First-principles data

At the rev-vdW-DF2//r2SCAN+rVV10 level, the reaction RuCp2 → C10H9Ru* + H* (by C-H scission; RuCp2 = bis(cyclopentadienyl)ruthenium) on bare (110) face of tungsten (simulation cell cross-section 1.13 nm²) (remark: not checked against measurements) shows a reaction energy (from the separated reactants to the adsorbed products) of -3.81 eV.
According to r2SCAN+rVV10//rev-vdW-DF2, the reaction cyclo[C(C(C)(CH2))CHCHC(CO)CHCH]* → cyclo[C(CC)CHCHC(CO)CHCH]* + CH2* on Ru(10-11) (remark: not checked against measurements) has a reaction energy (each species adsorbed separately) of 0.05 eV.
At the r2SCAN+rVV10 level, the reaction [C4H9S]* + Mo(PhEt)2 → [C4H9S]Mo(PhEt)* + PhEt (Mo(PhEt)2 = bis(ethylbenzene)molybdenum) at a full inhibitor layer of butanethiol (bound by BuSH → C4H9S* + ½ H2; 5.6 per nm²), less one molecule per cell, on bare TiN(100) surface (simulation cell cross-section 1.78 nm²) (remark: not checked against measurements; a product has no bond to the surface, and might desorb; a structure isn't fully relaxed; the reference layer relaxed to a lower form) shows a reaction energy (from the separated reactants to the separated products) of 1.46 eV.
According to r2SCAN+rVV10//rev-vdW-DF2, the decomposition of surface-bound SiH<sub>4</sub> to surface-bound SiH<sub>3</sub> and H on Mo(110) with 5.3 coadsorbed Cl atoms per nm² (cell cross-section 1.12 nm^2) (remark: not checked against measurements; the layer rearranges into a higher form than its reference, and a lower one may exist; it may split as it lands) has a reaction energy (each species adsorbed separately) of -0.54 eV.
At the r2SCAN on r2SCAN+rVV10 geometries level, the reaction La-O + HF → La-F + H-O of one molecule with one La-O bond in glassy La<sub>2</sub>Si<sub>2</sub>O<sub>7</sub> (for one 2.38 Å bond chosen for a low-energy transition state, attacked La bonded to 6 O, leaving O bonded to 1 Si and 2 La at 105° and 138° to that bond) (remark: the same calculation in r2SCAN+rVV10 missed its lab check on reaction energies; a learned potential made the glass; other bonds change too; the search is unsure in glasses with a metal; the molecule falls apart with no barrier; the attacked bond doesn't fully break) shows a reaction energy (from the free gas and the empty glass, negative if favourable) of -1.69 eV.
According to ωB97M-V//r2SCAN+rVV10, the reaction O-H* + O-GaEt2* → (O)2GaEt* + C2H6 (later ligand exchange; following O-H* + GaEt3 → O-GaEt2* + C2H6; the grafted Ga is bonded to one O and one OH of the surface) on non-crystalline SiO<sub>2</sub> with 4.1 surface OH per nm² (periodic surface cell, 1.45 nm²) (remark: not checked against measurements; one patch of a glass that a learned potential made) has a reaction energy (to the separated products) of -0.26 eV, a reaction energy (to the adsorbed products, before desorption) of -0.52 eV and a desorption energy of the gaseous product of 0.26 eV.
At the RPBE//rev-vdW-DF2 level, the surface reaction SiF<sub>3</sub>CH<sub>3</sub>_ads → CH<sub>3</sub>_ads + SiF<sub>3</sub>_ads over Ir(111) (remark: not checked against measurements) shows a reaction energy (each species adsorbed separately) of -0.34 eV.
According to PBE0-D3(BJ) on r2SCAN+rVV10 geometries, the reaction Si-H + H2 → Si-H + H2 of one molecule with one Si-H bond in hydrogenated amorphous Si network (H<sub>12</sub>Si<sub>108</sub>) in which 10% of the atoms are H (at one 1.49 Å bond picked as typical, with the attacked Si bonded to 1 H and 3 Si, and the leaving H to 1 Si) (remark: the same calculation in r2SCAN+rVV10 missed its lab check on reaction energies; a learned potential made the glass; some cells of the glass have a lower form; an exchange, so it measures only a rearrangement of the glass) has a reaction energy (from the free gas and the empty glass, with the by-product removed to the gas, negative if favourable) of 0.00 eV.
According to RPBE//rev-vdW-DF2, Al(C<sub>2</sub>H<sub>5</sub>)<sub>3</sub>Cl(a) → Al(C<sub>2</sub>H<sub>5</sub>)<sub>2</sub>Cl(a) + C<sub>2</sub>H<sub>5</sub>(a) at the Al-terminated Al<sub>3</sub>Ti(110) surface (remark: this method puts whole depositions too far uphill) has a reaction energy (each species adsorbed separately) of -0.19 eV.
At the rev-vdW-DF2 level, the reaction cyclo[C(O)CHCHCHCHCHCHCH]* → cyclo[C(O)CCHCHCHCHCHCH]* + H* on Cu(111) (remark: not checked against measurements) shows a reaction energy (each species adsorbed separately) of 0.81 eV.
According to optB88-vdW//r2SCAN+rVV10, the reaction O-[C3H9Si]* + MoCp2H2 → O-MoH(C5H5)2* + [C3H9Si]H (MoCp2H2 = bis(cyclopentadienyl)dihydridomolybdenum) at a full inhibitor layer of (dimethylamino)trimethylsilane (bound by SiMe3(NMe2) + H* → SiC3H9* + C2H7N; 2.7 per nm²), less one molecule per cell, on non-crystalline Al<sub>2</sub>O<sub>3</sub> with 7.2 surface OH groups per square nanometer (simulation cell cross-section 1.11 nm²) (remark: not checked against measurements; one patch of a glass that a learned potential made; the slab has a lower form) has a reaction energy (from the separated reactants to the adsorbed products) of 1.13 eV and a reaction energy (from the separated reactants to the separated products) of 1.18 eV.
According to optB88-vdW//r2SCAN+rVV10, the reaction Cl* + MoOCl4 → MoOCl5* (bound by one of its O in the place of that Cl) on chlorinated monoclinic HfO2(-111), with 2.3 terminal Cl and 6.9 bridging Cl per nm² (1.31 nm² cell) (remark: not checked against measurements; includes the strain of a crowded layer) has a reaction energy (from the separated reactants to the adsorbed products) of -0.22 eV.
At the r2SCAN+rVV10 level, the reaction [CH2O3S]H* + RuO4 → [CH2O3S]ORuO2(OH)* at a full inhibitor layer of methanesulfonic acid (bound by MeSO3H + NH2* → CH3SO3* + NH3; 3.4 per nm²) on amorphous Si3N4 with 4.3 NH2 and 4.3 NH per nm² (1.16 nm² cell) (remark: not checked against measurements; its edge-sharing tetrahedra may be unusually reactive; one patch of a glass that a learned potential made; the slab has a lower form) shows a reaction energy (from the separated reactants to the adsorbed products) of -0.89 eV.
According to r2SCAN+rVV10//rev-vdW-DF2, the decomposition of adsorbed SiHBr<sub>3</sub> to adsorbed SiHBr<sub>2</sub> and adsorbed Br on silicon-terminated TiSi(210) (indexed with b < c < a) (remark: not checked against measurements) has a reaction energy (each species adsorbed separately) of -0.65 eV.
According to RPBE//rev-vdW-DF2, the elementary step Ta(NH<sub>3</sub>)Cl<sub>3</sub>* → Ta(NH<sub>2</sub>)Cl<sub>3</sub>* + H* on the N-terminated (10-11) surface of ε-phase TaN (remark: this method puts whole depositions too far uphill) has a reaction energy (each species adsorbed separately) of -1.15 eV.
At the r2SCAN+rVV10//rev-vdW-DF2 level, splitting of chemisorbed RuCl<sub>2</sub> into adsorbed RuCl and a chlorine adatom on Al-terminated RuAl(100) (remark: this method puts whole depositions too far uphill) shows a reaction energy (each species adsorbed separately) of -0.35 eV.
According to RPBE//rev-vdW-DF2, the dissociation step *Al(C<sub>2</sub>H<sub>5</sub>)I → *AlI + *C<sub>2</sub>H<sub>5</sub> on the Al-terminated (001) facet of theta-phase CuAl<sub>2</sub> (remark: this method puts whole depositions too far uphill) has a reaction energy (each species adsorbed separately) of 0.22 eV.
At the optB88-vdW//rev-vdW-DF2 level, CH<sub>3</sub>N(C)CH<sub>2</sub>* → CH<sub>3</sub>N(C)CH* + H* on Co(0001) (remark: not checked against measurements) shows a reaction energy (each species adsorbed separately) of 0.08 eV.
At the HSE06-D3(BJ)//r2SCAN+rVV10 level, the etch step (*Si)2(*SiH)GeF + HF(g) + H2O(g) → (*Si)(*SiH)GeF2 + *SiH + H2O(g) (HF breaking the Ge-Si back bond, with H2O as the proton's relay) on (100)-(2×1) Si<sub>0.5</sub>Ge<sub>0.5</sub> with one H on each dimer atom (reactant-state bonds at one Ge centre: r(Ge–F) = 1.76 Å, r(Ge–Si) = 2.40/2.41/2.45 Å, cell area = 1.22 nm²) (remark: not checked against measurements; one random arrangement of the alloy; other bonds change too) shows a reaction energy (from the separated reactants to the separated products) of 0.09 eV, a reaction energy (from the separated reactants to the adsorbed products, before desorption) of -0.24 eV and a desorption energy of the gaseous product of 0.33 eV.
At the rev-vdW-DF2 level, the Langmuir–Hinshelwood step MoI* + H* → Mo* + HI* on Si-terminated tetragonal MoSi<sub>2</sub>(112) (remark: this method puts whole depositions too far uphill) shows a reaction energy (each species adsorbed separately) of 2.51 eV.
At the r2SCAN+rVV10 level, the etch step (*Ge)2SiF2 → the surface without it + SiF2(g) (SiF2 leaving; once the site has reacted with 1 F2; Ge in place of three of the site's Si neighbours) on dimer-reconstructed Si(100)-(2×1) surface with each dimer atom capped by one F (1.18 nm^2 surface supercell) (remark: this method missed its lab check on desorption) shows a reaction energy (to the separated products) of 2.98 eV and a desorption energy of the gaseous product of 0.43 eV.
According to r2SCAN+rVV10, the etch step *NH2 + *NH → *N + NH3(g) (NH3 forming from NH2 and a neighbouring NH; once the site has reacted with 3 HCl) on bare AlN(10-10) surface (0.93 nm^2 surface supercell) (remark: not checked against measurements; other bonds change too; the initial surface may have a lower form) has a reaction energy (to the separated products, at the best site found) of 3.56 eV.
At the rev-vdW-DF2 level, the reaction cyclo[CH(SiH)CHCHCHCH]* → cyclo[CH(Si)CHCHCHCH]* + H* on Si-terminated Mo<sub>3</sub>Si(110) (remark: not checked against measurements) shows a reaction energy (each species adsorbed separately) of 0.23 eV.
According to optB88-vdW//rev-vdW-DF2, the dissociation of adsorbed SiF<sub>2</sub>CH<sub>3</sub> into adsorbed CH<sub>3</sub> and SiF<sub>2</sub> on Si-terminated C49 TiSi<sub>2</sub>(021) (lattice parameters a < c < b) (remark: not checked against measurements) has a reaction energy (each species adsorbed separately) of -0.06 eV.